Formula	Theory	Result
fcc Cu(110) on top of cubic Tl2PtCl6(110), fit 3	r²SCAN+rVV10	shortest distance across 2.34 Å; interface dipole -0.931 eV
InAs1−xPx (x = 0.5)/InxAl1−xAs (x = 0.5625) grown on InP(001)	HSE06 with spin–orbit coupling	electron barrier from the first layer into the second 0.377 eV; hole barrier from the first layer into the second 0.0818 eV; calculated first layer's gap 0.834 eV; calculated second layer's gap 1.29 eV